Cu dissolved interstitially in amorphous silicon nitride SiN:H with 20% H, E_F = E_g/2 above the VBM; PBEsol on r2SCAN geometries (remark: not checked against measurements; the glass is a bond-switching model; the guest binds to a flaw of the glass in some cells); equilibrium charge state: 1 e
Al(CH3)2Cl on Cu(111); rev-vdW-DF2 (remark: this method missed its lab check); adsorption energy E_ads (negative = bound): -1.03 eV; formation energy referenced to solid Al and gas-phase CH4, HCl and H2: -0.88 eV
single Ta adatom on clean AlN(10-10); r2SCAN+rVV10 (remark: this method missed its lab check on metal adatoms); adsorption energy relative to the free atom (negative = bound): -4.665 eV
OH at the CH3-terminated Si(111) surface, one CH3 per topmost Si, adsorbed without dissociation, 0.87/nm²; RPBE-D3//r2SCAN+rVV10 (remark: not checked against measurements; a bond of the surface opens); adsorption energy (negative if bound): -1.19 eV
loss of one O atom from adsorbed CH2CH(CH2)O to the Ir(111) surface, leaving CH2CHCH2* and O*; harmonic transition-state theory on optB88-vdW//rev-vdW-DF2 (remark: the same calculation in rev-vdW-DF2 missed its lab check on barriers); decadic logarithm of the forward rate coefficient in s⁻¹ at 200 °C: 2.0; decadic logarithm of the forward rate coefficient in s⁻¹ at 300 °C: 4.0; decadic logarithm of the forward rate coefficient in s⁻¹ at 400 °C: 5.5; log10 of the reverse rate coefficient in s⁻¹ per surface site at 300 °C, for unit coverages of the reacting species: -0.4
MoOCl4 adsorbed on the H-precovered (7.3 nm⁻²), Si-terminated (112) surface of tetragonal MoSi2, periodic surface cell of 1.24 square nanometres; rev-vdW-DF2 (remark: the layer rearranges into a higher form than its reference, and a lower one may exist); net QTAIM charge on the adsorbate: -1.60 e; change in surface work function after adsorption: 0.97 eV; highest harmonic vibrational frequency of the adsorbate: 678 cm⁻¹
CaPtGe [Pnma], r2SCAN structure, axes b < a < c; HSE06 + Boltzmann transport with a constant mean free path (remark: the same calculation in r2SCAN missed its lab check; a component's sign depends on the scattering that is assumed); low-field Hall coefficient R_0 for H ∥ a at T = 295 K: 4.12 ×10⁻¹⁰ m³/C; 295 K ordinary Hall coeff. (low field, B along b, − for electrons, + for holes): -0.269 ×10⁻¹⁰ m³/C; initial slope dρ_H/dB of the ordinary Hall resistivity at 295 K for B ∥ c (negative if electron-like): -3.20 ×10⁻¹⁰ m³/C; orientation-averaged normal Hall coefficient at 295 K (low field, negative for n-type conduction): 0.217 ×10⁻¹⁰ m³/C
a free-standing (011) film of 8 cation layers cut from polar orthorhombic (Pca21) HfO2, polar axis c, with 1 × (O replaced by 2 F) on each face per 37 Å² cell; one-shot HSE06 on r2SCAN+rVV10 orbitals and geometries (remark: not checked against measurements; includes the effect of the field from its faces' net charge; it may have no barrier to the lower form; rough, as the bare film leaves this phase; only metastable); reaction energy ΔE_r of the pristine film with HF, releasing H2O, per O replaced by 2 F (negative if favourable): -1.978 eV
P21/c monoclinic phase of ZrO2 with Er dopants at 18.8% of cation sites and charge-neutralizing O vacancies at 4.69% of sites, σ = 0, single SQS configuration, Zr26Er6O61; HSE06 on r2SCAN+rVV10 geometries (remark: not checked against measurements; the polar phase is strongly distorted; a more distorted form of the stress-free polar phase is lower; 4f levels left out); offset of the highest occupied level from that of the polar Pca2_1 phase, aligned at the anions: -0.07 eV; conduction band edge relative to that of the polar Pca21 phase, with levels aligned at the anions: 0.02 eV
antipolar orthorhombic Hf0.5Zr0.5O2 (space group Pbca) with substitutional tin at 6.25% of cation sites and charge-uncompensated vacancies at 1.56% of O sites, σ = 0, single SQS configuration, Hf15Zr15Sn2O63; PBEsol (remark: not checked against measurements); shortest edge length of the pseudo-cubic unit cell: 4.999 Å; second-longest pseudocubic lattice parameter: 5.072 Å; maximum pseudocubic lattice parameter: 5.240 Å
Lu/Ta-codoped Hf0.5Zr0.5O2 in the antipolar Pbca phase, 6.25 cation% Lu and 6.25 cation% Ta, σ = 0, single SQS configuration, Hf14Zr14Lu2Ta2O64; LDA (remark: not checked against measurements); theoretical energy gap (counting any defect levels): 3.66 eV
interstitial H in the HfO2/Si(001) interface region, 0.6 Å into the Si from interface 1, the upper (001) face of Si against HfO2, bonded to 1 O at charge +1, bonded to 1 Hf + 1 Si at charge -1; TASK (remark: one site in one model; its depth differs with its charge; the same calculation in HSE06 missed its lab check); effective electron correlation energy, U_eff, of the defect in charge state 0: -1.77 eV